Simulation summary

We ran r2SCAN+rVV10 with HSE06 band edges on Mg-site vanadium in wurtzite MgSe (in the growth regime where the defect forms most readily) and found that its defect formation energy at mid-gap is 1.18 eV.